* CuCNS (space group P63mc), Nb substituting for Cu, 1 in 8: SevenNet-0 (machine-learned potential) substitution energy -0.6 eV